{"compound": "AlIn", "space_group": "P4/mmm, no. 123", "method": "MACE-MPA-0 (machine-learned potential)", "remark": "doubtful: the cell and its end members may not have kept one structure", "mixing enthalpy (reference states: Al and In, both in space group Fm-3m) [meV/atom]": 177.0}